DFT results

Formula; Space group; Functional; Formation energy per atom [eV atom⁻¹]
orthorhombic CaCuAg2Al2; Cmmm; r2SCAN; -0.3
orthorhombic KNiScF6; Imma; r2SCAN+U; -3.3
hexagonal Zr2PTe; P63/mmc; r2SCAN; -1.4
YScIr4; F-43m; r2SCAN; -0.8
rhombohedral NaTl2YCl6; R-3; r2SCAN+rVV10; -2.0
SrMgZn2F8; Cmmm; r2SCAN; -3.2
hexagonal TiNiC; P-62m; r2SCAN; -0.4
monoclinic Th(TeO3)2; P21/c; r2SCAN; -2.1
cubic Rb4CaPu3O12; Im-3m; r2SCAN+U; -2.6
tetragonal Hf4GaP; P4/mcc; r2SCAN; -0.8
Cs2BaNpSe4; P2/m; r2SCAN+rVV10; -1.8
orthorhombic SrSb2; Pnma; r2SCAN+rVV10; -0.8
monoclinic Zr4Nb2Al3C3; C2/c; r2SCAN; -0.7
BaPtAgSn2; P4/nmm; r2SCAN; -0.7
ScZn5; C2/m; r2SCAN; -0.2
orthorhombic ScReGe2; Pbam; r2SCAN; -0.5
monoclinic C4H10Bi; P21/c; r2SCAN+rVV10; -0.1
tetragonal Ti6Ga2N; P4/mmm; r2SCAN; -0.8
orthorhombic La3YSb2; Immm; r2SCAN+rVV10; -1.0
orthorhombic BaGeOF4; Pbcm; r2SCAN; -3.2
LaMgRu; P-62m; r2SCAN; -0.2
rhombohedral YScPd4Zn2; R-3m; r2SCAN; -0.8
trigonal CaPtRhO6; P-31c; r2SCAN; -1.2
orthorhombic Y3Pd3InAl2; Amm2; r2SCAN; -0.9